First-principles data

| Compound | Symmetry | System | Functional | Remark | Result |
|---|---|---|---|---|---|
| holmium orthoferrite (HoFeO3) | - | (100) slab, top layer 2 O, then Ho, from the bulk band edges | HSE06 hybrid DFT | 4f levels left out | ionization potential 6.91 eV |
| ordered Ta0.2Nb0.8Mo | P4/mmm | (001) slab, top layer Mo, then Ta | r2SCAN meta-GGA | - | work function 3.80 eV |
| Cd2AsCl2 | P2_1/c | substitutional F on the Cl site (FCl), crystallographic site 4e at (0.24, 0.53, 0.69), synthesis conditions most favoring the defect | r2SCAN+rVV10 with HSE06 band edges | further charges may be stable | formation energy with Fermi level at valence band top (charge 0) 0.37 eV; formation energy with Fermi level at valence band top (charge -2) 3.62 eV |
| Mg4Ag2In5 | P2/m | (10-1) slab, top layer In, then Mg | r2SCAN meta-GGA | - | surface energy 0.65 J/m² |
| Nb6Zn7 | R-3m | (0001) surface, ending in 3 Zn over Nb | r2SCAN meta-GGA | - | work function 4.85 eV |
| ordered ZnSiAs0.5P1.5 | C2 | - | r2SCAN meta-GGA | - | volume 19.5 Å³ per atom |
| hexagonal boron nitride | - | B vacancy next to interstitial H (V_B–H_i) | HSE06 hybrid DFT | - | transition level above valence band (0/-1) 1.70 eV; transition level below conduction band (0/-1) 3.85 eV; transition level above valence band (-1/-2) 3.64 eV; transition level below conduction band (-1/-2) 1.91 eV |
| CuCo4GaS8 | F-43m | (110) surface, ending in half a plane of S over CuCo2GaS4, from the bulk band edges | HSE06 hybrid DFT | - | ionization potential 6.75 eV |
| digallium trisulfide | R-3m | (0001) slab, top layer S, then Ga, from the bulk band edges | HSE06 hybrid DFT | - | electron affinity 6.06 eV |
| cuspidine (Ca4Si2O7F2) | - | substitutional Mn on the Ca site (MnCa), 4e site (0.03, 0.08, 0.32) | r2SCAN with HSE06 band edges | - | unpaired electrons (charge +2) 3; unpaired electrons (charge +1) 4; unpaired electrons (charge 0) 5 |
| cubic caesium potassium antimonide | - | interstitial H (H_i) | r2SCAN+rVV10 with HSE06 band edges | further charges may be stable | zero phonon line (hole capture at charge -1) 1.19 eV; relaxation energy (hole capture at charge -1) 0.62 eV; mean phonon energy (hole capture at charge -1) 14 meV; lower bound on the Huang Rhys factor (hole capture at charge -1) 44.8; classical barrier to nonradiative capture (hole capture at charge -1) 0.13 eV; emission peak if radiative (hole capture at charge -1) 0.57 eV |
| Sr2CuO2Br | R-3m | Sr on the Cu site (SrCu) | r2SCAN with HSE06 band edges | - | transition level above valence band (+1/0) 3.41 eV; transition level below conduction band (+1/0) 0.78 eV; transition level above valence band (0/-1) 3.85 eV; transition level below conduction band (0/-1) 0.33 eV |